crystal & case & theory & remark & vertical trap level above E$_V$ of In$_{0.5}$Ga$_{0.5}$As, charge state -1 → 0 [eV] & reorganization energy in the final charge state, q = -1 → 0 [eV] & mass-weighted distortion ΔQ (0/-1) [amu^½ Å] \\
\hline
As_Al near the Al$_2$O$_3$/In$_{0.5}$Ga$_{0.5}$As(001) heterointerface on the cation-terminated face & 1.5 Å into the amorphous Al2O3 from interface 1, the upper cation-terminated (001) face of In0.5Ga0.5As against Al2O3, at a site bonded to 4 O & HSE06 hybrid DFT & one site in one model; one charge is only metastable; not converged with the cell's size; this method missed its lab check & 0.98 & 0.56 & 4.9 \\